crystal & space group & case & experimental value & theory & remark & result \\
\hline
YScIr & Pnma & (001) surface, 12.8 Å film & - & DFT (PBEsol) & - & density of states within about 0.2 eV of the Fermi level 0.978 states/eV per atom \\
Ni2AgIn3 & Cmmm & Zn-on-Ag substitution (Zn_Ag), 1 of 6 replaced & - & HISS & - & density of states within about 0.4 eV of the Fermi level 0.280 states/eV per atom \\
V8Ni & I4/mmm & - & - & MEAM (force field) & - & shear modulus (Hill average) 63.82 GPa; Young's modulus (Hill average) 170.2 GPa; elastic constant C11 241.1 GPa; elastic constant C12 145.9 GPa; elastic constant C13 125.9 GPa; elastic constant C33 253.5 GPa \\
CoNi3Cu3 & Cm & - & - & r²SCAN-L & - & density of states within about 0.4 eV of the Fermi level 0.906 states/eV per atom; spin polarisation near the Fermi level -58.54 %; largest spin moment on one atom 1.701 μB \\
Ti3Mo4RuN8 & Cm & neutral N vacancy defect (Vac_N) (site 5 of 8), 32-atom supercell & - & r2SCAN meta-GGA & - & density of states within about 0.4 eV of the Fermi level 0.402 states/eV per atom \\
CaLaN4 & C2 & neutral La antisite on the Ca site (La_Ca), 24-atom supercell & - & r2SCAN meta-GGA & - & mean outward shift of the defect site's first shell of neighbours 0.029 Å; largest shift of a host atom 0.061 Å \\
(100) PdZn3 surface & I4/mmm & 9.2 Å thick layer & - & r²SCAN-L & doubtful: it includes the strain energy of another functional's geometry & surface energy 1.2 J/m² \\
α-cristobalite SiO2 & P41212 & (101) surface, 4.1 Å film & bulk SiO2 (amorphous): band gap = 8.8 eV (photoconductivity threshold taken as the gap) & HSE06 hybrid DFT & doubtful & theoretical band gap 7.3 eV \\
Nb3W6TaMo2 & Immm & - & - & PET-OMat-S (machine-learned potential) & - & shear modulus (Hill average) 91.57 GPa; Young's modulus (Hill average) 244.6 GPa; highest zone-centre vibration of the computed cell 265.0 cm⁻¹; energy of mixing from NbW2Mo and NbW2Ta in the Immm structure -3.810 meV/atom; Poisson's ratio (Hill average) 0.336; longitudinal speed of sound in a polycrystal 5.045 km/s \\
PbZnSeTe & - & Tl-on-Pb substitution (Tl_Pb) in a sheet, 1 of 9 replaced & - & r²SCAN+rVV10 & doubtful: the moment doesn't fit the electron count, so bands are partly filled on this k-mesh & net spin moment of the cell 0.500 μB; largest spin moment on one atom 0.071 μB \\
Sc5AgSe8 & F-43m & - & - & N12 & - & volume 24 Å³ per atom \\
Ti3PdNi3P4 & Pm & - & - & SevenNet-l3i5 (machine-learned potential) & - & formation energy -1.0 eV per atom \\